Relaxed structures from a DFT study of the aqueous equilibrium [Ag(C2H4NO2)(H2O)2] + C2H4NO2⁻ ⇌ [Ag(C2H4NO2)2]⁻ + 2 H2O; ligand, in any protonation state: glycinate

They can include metastable forms and fragments. Learned potentials proposed many of the starting structures.

A dissolved species (1 Ag, 4 C, 8 H, 2 N and 4 O atoms, charge -1, singlet), relaxed in B3LYP-D4 in a continuum of water:
19
pbc="F F F"
Ag 0.427 -1.048 -0.17
N -0.7 -1.283 -2.006
C -1.7 -0.224 -2.227
C -1.164 1.203 -2.029
O 0.02 1.361 -1.63
O -1.982 2.129 -2.285
H -1.161 -2.195 -2.038
H -0.025 -1.287 -2.775
H -2.527 -0.369 -1.515
H -2.129 -0.285 -3.241
N 1.583 -0.917 1.657
C 1.621 0.436 2.242
C 0.239 1.087 2.408
O -0.783 0.458 2.028
O 0.242 2.236 2.931
H 1.168 -1.571 2.325
H 2.54 -1.244 1.505
H 2.108 0.427 3.231
H 2.223 1.085 1.588

A dissolved species (1 Ag, 4 C, 8 H, 2 N and 4 O atoms, charge -1, singlet), relaxed in B3LYP-D4 in a continuum of water:
19
pbc="F F F"
Ag -0.043 -1.11 0.041
N -1.559 -1.07 1.591
C -1.848 0.278 2.111
C -2.093 1.336 1.024
O -2.435 2.475 1.447
O -1.936 1.02 -0.185
H -1.296 -1.682 2.368
H -2.409 -1.477 1.193
H -2.728 0.267 2.776
H -0.99 0.613 2.714
N 1.466 -1.297 -1.504
C 1.853 -0.016 -2.121
C 2.193 1.094 -1.114
O 2.598 2.177 -1.619
O 2.047 0.869 0.117
H 2.286 -1.735 -1.075
H 1.157 -1.942 -2.234
H 1.016 0.342 -2.74
H 2.721 -0.142 -2.789

A dissolved species (1 Ag, 4 C, 8 H, 2 N and 4 O atoms, charge -1, singlet), relaxed in B3LYP-D4 in a continuum of water:
19
pbc="F F F"
Ag 0.645 0.776 -0.598
N 0.032 -0.139 -2.458
C -1.105 -1.068 -2.32
C -0.915 -2.138 -1.234
O -1.882 -2.934 -1.085
O 0.161 -2.16 -0.581
H 0.842 -0.637 -2.835
H -0.201 0.576 -3.152
H -2.006 -0.488 -2.071
H -1.306 -1.591 -3.271
N 1.302 1.725 1.234
C 0.98 0.946 2.443
C -0.476 0.458 2.509
O -1.244 0.692 1.538
O -0.793 -0.16 3.562
H 2.307 1.915 1.211
H 0.848 2.641 1.281
H 1.63 0.059 2.471
H 1.181 1.528 3.358

A dissolved species (1 Ag, 4 C, 8 H, 2 N and 4 O atoms, charge -1, singlet), relaxed in B3LYP-D4 in a continuum of water:
19
pbc="F F F"
Ag -0.978 -0.158 -0.209
N -2.238 0.654 1.356
C -1.509 1.424 2.379
C -0.224 0.748 2.883
O 0.341 1.315 3.858
O 0.187 -0.292 2.302
H -2.982 1.234 0.961
H -2.709 -0.142 1.794
H -2.149 1.635 3.251
H -1.219 2.394 1.945
N 0.181 -0.921 -1.854
C 1.629 -0.66 -1.776
C 2.458 -1.232 -2.94
O 3.698 -1 -2.892
O 1.864 -1.879 -3.841
H 0.021 -1.929 -1.921
H -0.186 -0.536 -2.728
H 2.019 -1.081 -0.837
H 1.796 0.426 -1.733

A dissolved species with 12 outer waters (1 Ag, 4 C, 32 H, 2 N and 16 O atoms, charge -1, singlet), relaxed in B3LYP-D4 in a continuum of water:
55
pbc="F F F"
Ag 0.484 1.54 -0.76
N -0.77 1.129 -2.466
C -1.405 -0.201 -2.419
C -0.431 -1.314 -2.041
O -0.899 -2.293 -1.384
O 0.768 -1.222 -2.414
H -0.208 1.226 -3.315
H -1.509 1.837 -2.513
H -2.221 -0.172 -1.69
H -1.841 -0.472 -3.398
N 1.841 1.707 0.906
C 1.69 0.642 1.91
C 0.252 0.418 2.365
O -0.613 1.305 2.162
O 0.02 -0.689 2.945
H 2.784 1.637 0.508
H 1.755 2.629 1.339
H 2.062 -0.298 1.483
H 2.289 0.85 2.814
O 2.019 -2.166 4.154
H 2.246 -2.852 3.51
H 1.33 -1.624 3.701
O 0.495 -2.801 1.087
H -0.062 -2.613 0.305
H 0.304 -2.081 1.721
O 2.62 0.619 -3.271
H 1.873 0.024 -3.022
H 2.217 1.494 -3.368
O -2.97 1.015 0.734
H -3.025 0.055 0.503
H -2.15 1.094 1.27
O -3.065 -1.719 0.293
H -2.786 -1.909 1.22
H -2.304 -1.967 -0.28
O -0.408 4.064 1.813
H -0.605 4.231 0.865
H -0.445 3.088 1.906
O 2.646 -2.158 -0.597
H 2.021 -1.891 -1.311
H 2.035 -2.384 0.139
O -3.033 2.743 -1.335
H -3.922 3.126 -1.348
H -3.031 2.096 -0.577
O -1.066 4.587 -0.867
H -1.775 3.926 -1.071
H -0.346 4.379 -1.482
O 4.005 0.306 -0.8
H 3.59 0.528 -1.661
H 3.581 -0.553 -0.575
O 0.571 -4.616 -1.792
H 1.472 -4.368 -1.535
H 0.052 -3.789 -1.645
O -2.399 -1.919 2.973
H -1.544 -1.42 3.015
H -2.183 -2.807 3.294

A dissolved species with 12 outer waters (1 Ag, 4 C, 32 H, 2 N and 16 O atoms, charge -1, singlet), relaxed in B3LYP-D4 in a continuum of water:
55
pbc="F F F"
Ag 0.292 -2.269 -0.701
N -0.962 -2.793 -2.382
C -2.111 -1.891 -2.587
C -1.674 -0.472 -2.945
O -0.532 -0.306 -3.439
O -2.517 0.454 -2.744
H -1.304 -3.75 -2.262
H -0.385 -2.802 -3.226
H -2.724 -1.868 -1.677
H -2.753 -2.247 -3.414
N 1.503 -1.883 1.046
C 1.998 -0.511 1.206
C 0.973 0.577 0.908
O -0.082 0.298 0.284
O 1.274 1.752 1.284
H 0.964 -2.129 1.886
H 2.306 -2.518 0.995
H 2.388 -0.342 2.222
H 2.833 -0.342 0.508
O 1.952 0.508 -2.537
H 1.046 0.23 -2.796
H 1.841 1.371 -2.078
O -3.077 2.832 0.683
H -3.511 3.692 0.575
H -2.416 2.769 -0.059
O 3.861 -1.268 -1.8
H 3.127 -0.643 -2.032
H 4.314 -1.447 -2.637
O -1.042 2.622 2.642
H -0.241 2.424 2.108
H -1.759 2.76 1.985
O -1.212 2.295 -1.169
H -1.677 1.779 -1.868
H -0.815 1.589 -0.595
O 3.586 2.358 2.603
H 2.751 2.122 2.125
H 3.59 3.326 2.626
O 0.194 -1.781 3.754
H -0.234 -2.54 4.176
H -0.513 -1.09 3.705
O -2.389 -1.042 1.058
H -1.535 -0.672 0.748
H -3.064 -0.56 0.523
O -4.132 0.441 -0.502
H -3.92 1.306 -0.094
H -3.604 0.422 -1.337
O -1.823 0.08 3.513
H -2.159 -0.301 2.667
H -1.516 0.983 3.263
O 1.494 2.989 -1.271
H 0.527 2.922 -1.432
H 1.561 2.713 -0.333
O 3.931 -3.37 -0.028
H 3.512 -4.134 -0.45
H 3.861 -2.646 -0.694

A dissolved species with 12 outer waters (1 Ag, 4 C, 34 H, 2 N and 17 O atoms, charge -1, singlet), relaxed in B3LYP-D4 in a continuum of water:
58
pbc="F F F"
Ag 0.013 -1.057 -1.248
N -1.496 -0.083 -2.435
C -2.53 0.614 -1.654
C -1.986 1.729 -0.765
O -2.78 2.183 0.117
O -0.819 2.151 -0.94
H -1.958 -0.816 -2.987
H -1.058 0.564 -3.094
H -3.29 1.07 -2.314
H -3.052 -0.117 -1.021
N 1.456 -2.102 -0.028
C 2.336 -1.241 0.776
C 1.616 -0.145 1.556
O 0.358 -0.074 1.519
O 2.357 0.652 2.2
H 0.939 -2.744 0.589
H 2.038 -2.698 -0.62
H 2.918 -1.832 1.505
H 3.059 -0.748 0.112
O 1.51 2.09 -2.317
H 0.634 1.924 -1.898
H 1.948 1.217 -2.43
O -1.766 -1.762 1.538
H -2.395 -1.247 2.102
H -0.981 -1.172 1.443
O -2.476 -3.313 -0.603
H -2.25 -2.689 0.131
H -1.701 -3.89 -0.677
O 4.457 1.76 0.782
H 3.898 2.457 0.358
H 3.808 1.273 1.342
O -1.305 1.889 2.475
H -0.675 1.192 2.168
H -1.82 2.12 1.669
O 3.014 -0.201 -2.803
H 3.809 -0.137 -2.214
H 2.633 -1.073 -2.619
O -3.325 -0.06 3.045
H -2.639 0.643 3.007
H -3.99 0.234 2.378
O 1.287 3.193 2.155
H 0.328 3.019 2.24
H 1.681 2.292 2.259
O 2.652 3.572 -0.274
H 2.238 3.044 -0.999
H 2.042 3.492 0.495
O -0.042 -3.859 2.01
H -0.425 -4.68 1.668
H -0.769 -3.197 1.95
O -4.942 0.838 0.972
H -5.603 1.499 1.228
H -4.186 1.361 0.587
O 5.202 0.062 -1.189
H 5.944 0.475 -1.656
H 4.959 0.702 -0.465
O -3.161 -2.463 -3.146
H -2.806 -3.139 -3.742
H -2.91 -2.767 -2.241

A dissolved species (1 Ag, 2 C, 8 H, 1 N and 4 O atoms, singlet), relaxed in B3LYP-D4 in a continuum of water:
16
pbc="F F F"
Ag 1.273 -0.586 0.129
N -0.748 -1.381 0.096
C -1.772 -0.628 0.844
C -2.046 0.774 0.286
O -1.576 1.075 -0.85
O -2.761 1.522 0.999
H -1.028 -1.449 -0.887
H -0.719 -2.341 0.446
H -1.461 -0.539 1.894
H -2.736 -1.167 0.832
O 1.038 1.806 -1.108
O 3.418 -0.052 0.388
H 4.019 -0.814 0.343
H 1.303 1.636 -2.024
H 3.721 0.553 -0.308
H 0.074 1.591 -1.078

A dissolved species (1 Ag, 2 C, 10 H, 1 N and 5 O atoms, singlet), relaxed in B3LYP-D4 in a continuum of water:
19
pbc="F F F"
Ag -0.287 -1.084 -0.837
N -0.67 1.004 -1.413
C 0.332 1.945 -0.875
C 0.386 1.876 0.656
O -0.717 1.824 1.269
O 1.523 1.866 1.203
H -1.599 1.261 -1.067
H -0.712 1.094 -2.43
H 1.315 1.701 -1.296
H 0.088 2.987 -1.153
O 2.101 -0.853 0.47
O -0.025 -3.321 -0.685
O -1.433 -0.824 1.713
H 0.15 -3.591 0.232
H -2.372 -0.916 1.49
H 1.96 -1.379 1.272
H -0.828 -3.806 -0.938
H -1.246 0.137 1.615
H 2.033 0.077 0.773

A dissolved species (1 Ag, 2 C, 6 H, 1 N and 3 O atoms, singlet), relaxed in B3LYP-D4 in a continuum of water:
13
pbc="F F F"
Ag -0.747 -0.06 -1.148
N -0.736 0.486 0.979
C 0.427 -0.057 1.698
C 1.739 -0.045 0.894
O 1.688 0.103 -0.359
O 2.791 -0.222 1.562
H -1.599 0.2 1.445
H -0.724 1.509 1.013
H 0.598 0.477 2.647
H 0.221 -1.11 1.948
O -1.116 -0.652 -3.253
H -0.527 -0.191 -3.873
H -2.016 -0.439 -3.552

A dissolved species with 12 outer waters (1 Ag, 2 C, 34 H, 1 N and 17 O atoms, singlet), relaxed in B3LYP-D4 in a continuum of water:
55
pbc="F F F"
Ag 0.978 -0.419 -0.639
N 0.42 1.467 -1.57
C 1.257 2.625 -1.216
C 1.464 2.762 0.293
O 0.461 2.579 1.052
O 2.617 3.058 0.695
H -0.556 1.646 -1.325
H 0.423 1.326 -2.588
H 2.235 2.517 -1.7
H 0.804 3.569 -1.573
O 3.514 0.211 0.21
O 0.97 -2.456 0.235
O 0.044 0.225 2.67
H 1.744 -2.614 0.842
H -0.464 -0.511 2.263
H 3.262 0.006 1.138
H 0.155 -2.435 0.8
H 0.085 0.94 2.006
H 3.478 1.183 0.178
O -0.02 0.413 -4.366
H -0.649 0.918 -4.901
H -0.574 -0.234 -3.863
O 3.27 2.455 3.294
H 3.104 2.699 2.349
H 2.429 2.734 3.716
O -1.323 -1.925 1.526
H -1.851 -1.469 0.814
H -1.937 -2.498 2.009
O 3.087 -2.752 1.864
H 2.969 -3.426 2.55
H 3.079 -1.889 2.339
O -2.085 2.101 0.243
H -1.184 2.322 0.59
H -2.715 2.474 0.877
O 0.14 -3.531 -2.185
H 0.537 -3.261 -1.326
H 0.891 -3.623 -2.79
O -3.953 -2.089 -3.692
H -4.096 -3.047 -3.738
H -4.428 -1.795 -2.876
O 0.601 3.33 3.708
H 0.538 3.074 2.754
H 0.038 2.691 4.168
O -2.535 -0.535 -0.422
H -2.35 0.413 -0.212
H -2.059 -0.745 -1.264
O -1.443 -1.351 -2.814
H -0.888 -2.146 -2.627
H -2.288 -1.688 -3.199
O 2.726 -0.224 2.875
H 3.032 0.682 3.124
H 1.741 -0.132 2.818
O -5.042 -1.066 -1.379
H -4.18 -0.852 -0.94
H -5.474 -1.707 -0.794

A dissolved species with 12 outer waters (1 Ag, 2 C, 30 H, 1 N and 15 O atoms, singlet), relaxed in B3LYP-D4 in a continuum of water:
49
pbc="F F F"
Ag -1.94 0.558 -0.319
N -1.806 1.836 1.48
C -0.882 1.294 2.484
C 0.415 0.73 1.898
O 0.46 0.494 0.652
O 1.357 0.52 2.701
H -2.723 1.985 1.905
H -1.469 2.754 1.163
H -0.611 2.048 3.241
H -1.373 0.464 3.015
O -2.242 -0.444 -2.295
H -1.36 -0.456 -2.767
H -2.862 0.021 -2.88
O 3.737 -0.252 1.615
H 3.551 -1.171 1.335
H 2.875 0.044 2.008
O 2.622 -2.724 0.658
H 3.014 -3.548 0.33
H 2.343 -2.214 -0.143
O -2.046 -1.861 1.042
H -2.256 -2.387 0.239
H -1.19 -2.202 1.392
O 1.417 2.619 -0.814
H 1.031 2.535 -1.72
H 1.041 1.858 -0.317
O 1.76 -0.94 -1.211
H 1.264 -0.481 -0.484
H 2.558 -0.368 -1.303
O 0.301 -2.799 2.163
H 1.13 -2.824 1.627
H 0.172 -3.71 2.465
O 3.784 0.975 -0.898
H 3.076 1.654 -0.877
H 3.817 0.619 0.023
O -0.351 4.328 0.494
H 0.303 3.793 -0.016
H -0.836 4.832 -0.176
O 0.314 2.334 -3.326
H -0.606 2.638 -3.312
H 0.254 1.353 -3.416
O -4.013 -0.624 2.473
H -3.308 -1.112 1.982
H -4.567 -1.315 2.862
O 0.195 -0.42 -3.324
H 0.424 -0.977 -4.083
H 0.813 -0.677 -2.582
O -2.792 -3.006 -1.376
H -2.628 -2.148 -1.828
H -2.167 -3.626 -1.781

A dissolved species (2 C, 4 H, 1 N and 2 O atoms, charge -1, singlet), relaxed in B3LYP-D4 in a continuum of water:
9
pbc="F F F"
N -0.341 1.074 -0.824
C 0.309 -0.177 -0.461
C 0.066 -0.736 0.957
O -0.679 -0.098 1.749
O 0.648 -1.827 1.229
H -0.057 1.815 -0.18
H -1.353 0.987 -0.718
H 1.401 -0.072 -0.581
H 0.006 -0.966 -1.171

A dissolved species with 12 outer waters (2 C, 28 H, 1 N and 14 O atoms, charge -1, singlet), relaxed in B3LYP-D4 in a continuum of water:
45
pbc="F F F"
N 0.632 0.164 -1.844
C 0.478 -1.216 -1.396
C 0.026 -1.388 0.058
O -0.746 -0.505 0.544
O 0.405 -2.414 0.684
H 1.459 0.584 -1.417
H -0.16 0.724 -1.523
H 1.418 -1.763 -1.549
H -0.29 -1.72 -2.01
O 2.006 3.336 -2.427
H 1.89 2.632 -3.083
H 1.096 3.485 -2.058
O -0.443 2.027 3.691
H -1.183 2.573 3.996
H -0.814 1.11 3.606
O -0.442 3.681 -1.271
H -0.334 3.151 -0.448
H -1.042 3.149 -1.85
O -2.853 0.287 -1.065
H -3.52 0.67 -0.476
H -2.106 0.033 -0.474
O 0.203 -2.787 3.347
H 1.101 -2.675 3.695
H 0.281 -2.63 2.367
O 2.751 2.129 0.037
H 2.6 2.542 -0.841
H 1.854 2.111 0.438
O 0.006 0.819 -4.406
H 0.372 0.531 -3.51
H 0.661 1.438 -4.761
O -2.029 2.161 -2.952
H -1.37 1.715 -3.532
H -2.327 1.465 -2.319
O 2.037 -4.355 -0.336
H 1.447 -3.642 0.013
H 2.1 -4.996 0.388
O -1.41 -0.473 3.191
H -0.882 -1.232 3.517
H -1.225 -0.497 2.218
O 0.103 2.101 0.97
H -0.201 1.187 0.773
H -0.083 2.215 1.932
O -0.707 -5.387 3.661
H -0.363 -4.471 3.54
H -0.393 -5.87 2.882

A dissolved species (1 Ag, 4 C, 8 H, 2 N and 4 O atoms, charge -1, singlet), relaxed in B3LYP-D4 in a continuum of water:
19
pbc="F F F"
Ag -0.066 0.704 0.903
N 1.967 0.238 1.494
C 2.567 -0.869 0.728
C 2.387 -0.757 -0.795
O 1.676 0.173 -1.261
O 2.979 -1.639 -1.475
H 2.018 0.024 2.492
H 2.521 1.089 1.364
H 3.647 -0.958 0.935
H 2.096 -1.811 1.047
N -2.107 1.221 0.399
C -2.532 0.731 -0.925
C -2.261 -0.763 -1.159
O -2.634 -1.211 -2.278
O -1.702 -1.432 -0.251
H -2.71 0.825 1.124
H -2.247 2.233 0.444
H -1.992 1.297 -1.699
H -3.609 0.905 -1.086

A dissolved species (1 Ag, 4 C, 8 H, 2 N and 4 O atoms, charge -1, singlet), relaxed in B3LYP-D4 in a continuum of water:
19
pbc="F F F"
Ag 0.287 0.981 0.05
N 0.77 1.109 -2.062
C 1.364 -0.116 -2.625
C 0.654 -1.415 -2.21
O -0.218 -1.372 -1.302
O 1.027 -2.455 -2.819
H -0.105 1.323 -2.548
H 1.389 1.901 -2.247
H 2.406 -0.191 -2.277
H 1.39 -0.077 -3.726
N -0.11 0.984 2.173
C -0.734 -0.249 2.686
C -2.061 -0.607 2.003
O -2.569 -1.711 2.348
O -2.559 0.205 1.18
H -0.719 1.783 2.37
H 0.755 1.161 2.688
H -0.033 -1.086 2.547
H -0.935 -0.168 3.769

A dissolved species (1 Ag, 4 C, 8 H, 2 N and 4 O atoms, charge -1, singlet), relaxed in B3LYP-D4 in a continuum of water:
19
pbc="F F F"
Ag 0.135 0.506 0.692
N -1.996 0.857 0.89
C -2.757 0.677 -0.359
C -2.178 1.432 -1.566
O -2.857 1.357 -2.627
O -1.093 2.057 -1.432
H -2.115 1.814 1.232
H -2.391 0.252 1.614
H -3.806 0.996 -0.236
H -2.771 -0.394 -0.611
N 2.284 0.18 0.688
C 2.683 -1.235 0.594
C 1.93 -2.035 -0.481
O 2.341 -3.214 -0.665
O 0.969 -1.492 -1.087
H 2.719 0.6 1.512
H 2.652 0.697 -0.115
H 3.764 -1.333 0.395
H 2.486 -1.72 1.563

A dissolved species with 12 outer waters (1 Ag, 4 C, 32 H, 2 N and 16 O atoms, charge -1, singlet), relaxed in B3LYP-D4 in a continuum of water:
55
pbc="F F F"
Ag -0.041 1.4 1.334
N 1.875 0.883 2.187
C 2.472 -0.324 1.591
C 2.492 -0.33 0.064
O 2.333 0.754 -0.562
O 2.686 -1.451 -0.486
H 1.704 0.696 3.18
H 2.525 1.67 2.135
H 3.514 -0.466 1.93
H 1.9 -1.196 1.929
N -2.02 1.681 0.523
C -2.438 0.601 -0.384
C -2.163 -0.809 0.14
O -2.292 -1.751 -0.689
O -1.835 -0.962 1.35
H -2.667 1.745 1.312
H -2.076 2.585 0.032
H -1.902 0.713 -1.336
H -3.518 0.66 -0.611
O -0.459 -3.769 -1.214
H -1.106 -3.08 -0.94
H 0.202 -3.811 -0.481
O 0.403 1.354 -2.44
H 1.111 1.021 -1.845
H 0.296 0.679 -3.146
O 2.493 3.443 -0.052
H 2.442 2.458 -0.135
H 2.159 3.634 0.838
O 0.527 4.031 -1.95
H 0.438 3.104 -2.278
H 1.217 3.945 -1.252
O 0.024 -0.717 -4.222
H 0.331 -0.719 -5.141
H 0.596 -1.375 -3.734
O -1.952 4.342 -0.845
H -1.035 4.283 -1.218
H -1.901 5.03 -0.165
O -0.17 -2.658 2.627
H -0.825 -2.126 2.103
H -0.688 -3.368 3.035
O 1.536 -3.689 0.702
H 0.989 -3.328 1.437
H 2.007 -2.906 0.331
O 1.43 -2.438 -2.744
H 0.72 -2.939 -2.271
H 1.921 -1.988 -2.016
O -2.609 -1.352 -3.413
H -1.71 -1.136 -3.74
H -2.504 -1.452 -2.438
O -2.212 0.317 3.755
H -2.13 -0.059 2.846
H -2.286 1.274 3.621
O 0.372 -0.588 4.5
H -0.493 -0.151 4.348
H 0.319 -1.363 3.9

A dissolved species with 12 outer waters (1 Ag, 4 C, 32 H, 2 N and 16 O atoms, charge -1, singlet), relaxed in B3LYP-D4 in a continuum of water:
55
pbc="F F F"
Ag 1.647 1.959 0.568
N 2.091 2.136 -1.554
C 2.514 0.917 -2.256
C 1.793 -0.354 -1.812
O 0.988 -0.311 -0.841
O 2.073 -1.409 -2.448
H 1.209 2.495 -1.941
H 2.784 2.869 -1.714
H 3.586 0.751 -2.07
H 2.39 1.013 -3.347
N 1.163 2.079 2.677
C 0.239 1.061 3.201
C -1.095 0.983 2.467
O -1.826 -0.004 2.77
O -1.408 1.869 1.627
H 0.783 3.013 2.853
H 2.036 2.028 3.206
H 0.718 0.075 3.132
H 0.011 1.239 4.266
O -4.933 -1.54 -2.883
H -4.317 -1.394 -2.122
H -5.485 -0.745 -2.908
O -1.532 -3.328 -0.005
H -0.759 -3.373 -0.614
H -2.101 -2.597 -0.345
O -0.725 3.392 -1.995
H -0.69 3.833 -1.118
H -1.042 2.49 -1.767
O -4.212 -0.512 1.64
H -3.344 -0.283 2.072
H -4.567 -1.246 2.163
O -1.461 0.885 -0.967
H -0.567 0.468 -0.958
H -1.552 1.247 -0.056
O 0.692 -3.613 -1.645
H 0.478 -4.086 -2.462
H 1.182 -2.799 -1.939
O 3.551 -0.206 2.768
H 4.372 -0.719 2.762
H 2.9 -0.77 2.28
O 1.791 -1.766 1.376
H 0.955 -2.03 1.833
H 1.486 -1.279 0.579
O -0.761 4.357 0.676
H -0.906 3.477 1.102
H 0.115 4.638 0.981
O -3.18 -1.238 -0.798
H -3.627 -1.032 0.061
H -2.563 -0.475 -0.928
O -0.638 -2.499 2.461
H -1.07 -1.631 2.626
H -0.999 -2.803 1.59
O 3.957 -1.534 -4.421
H 3.288 -1.47 -3.694
H 4.568 -2.227 -4.13
